Calculated properties

| formula | space group | functional | remark | E_form [eV per atom] |
|---|---|---|---|---|
| ZrReS4 | P-6m2 | r²SCAN+rVV10 | doubtful: it includes the strain energy of another functional's geometry | -0.98 |
| Ba6SnPbO2 | Fm-3m | SevenNet-0 (machine-learned potential) | - | -1.45 |
| CrSe | P63mc | LDA | doubtful: it includes the strain energy of another functional's geometry | 0.06 |
| CrCoSi | Pnma | PBE | - | -0.41 |
| Al6SbAs5 | P3m1 | PET-OMat-S (machine-learned potential) | - | -0.40 |
| Pd2AgRu | Fm-3m | PBEsol | - | 0.39 |
| KLaTiO4 | I4mm | r²SCAN+rVV10 | doubtful: it includes the strain energy of another functional's geometry | -3.30 |
| Li2BiNbS6 | R-3 | PET-OMat-S (machine-learned potential) | - | -0.54 |
| TaVC | P-3m1 | r²SCAN | - | -0.60 |
| LaPdGa3 | I-4m2 | PET-MAD-S 1.6 (machine-learned potential) | - | -0.78 |
| Sm2Co2In | Pbam | PBE | - | -0.23 |
| Ho8Gd4Co5Bi | Immm | PBE+U | - | -0.26 |
| Nb2CO | P-6m2 | PBE | - | -1.18 |
| ordered Ga0.5Al0.5N | C2/m | r²SCAN | - | -0.98 |
| KScTi2O6 | Amm2 | PBEsol | - | -2.98 |
| ordered Nb0.5Ta0.5SeTe | P-6m2 | PBE | doubtful: it includes the strain energy of another functional's geometry | -0.65 |
| TiCo2Be | Fm-3m | PBE | - | -0.44 |
| RbNiSiO4 | Pna21 | PBE+U | - | -2.17 |
| Hf2Ag | I4/mmm | LAK | - | -0.02 |
| In2Ga3AlP6 | Cm | PBE+D3 | doubtful: it includes the strain energy of another functional's geometry | -0.40 |
| ordered SnS0.5Te0.5 | P4/mmm | PBEsol | - | -0.28 |
| NaIn | Fd-3m | PBE | - | -0.15 |
| GaInO3 | Cm | LDA | doubtful: it includes the strain energy of another functional's geometry | -1.93 |
| NbTi3O8 | P2/m | optB86b-vdW | doubtful: it includes the strain energy of another functional's geometry | -3.10 |